Compound	Space group	System	Method	Remark	¹⁷O nuclear quadrupole coupling e²Qq/h [MHz]	net unpaired spin inside the atomic Voronoi polyhedron [electrons]
α-quartz SiO2	P3221	C on Si's site next to Ga on Si's site, charge 0, spin 1/2, about C1 symmetry, nucleus: O with 1 Si at 1.66 Å, with the most spin	r²SCAN on HSE06 geometries	-	-15.6	0.906
monoclinic HfO2	P21/c	S on O's site, charge +1, spin 1/2, on the O site with 3 Hf at a mean 2.08 Å, about C1 symmetry, nucleus: O with 4 Hf at 2.16 to 2.28 Å, 2.82 Å from the atom with the most spin	r²SCAN on HSE06 geometries	this charge is never the stable one	-0.61	0.055